hexagonal NbTe2 (P6_3/mmc); HISS; calculated bandgap energy 0.0 eV [lab value: NbTe2 (C2/m): band gap 0 eV (a metal, no gap)]